Calculated properties

Formula, Case, Functional, Remark, Quadrupole coupling C_Q of ¹⁷O [MHz]
amorphous InGaZnO4 quenched at 3 K/ps, "O atom (bonded to 2 In and 1 Ga at 1.82 to 2.16 Å) (the lower in coupling of 2 such), pristine, quenched model 2", r2SCAN with semicore states, such values missed their lab check; a learned potential made the glass, 4.29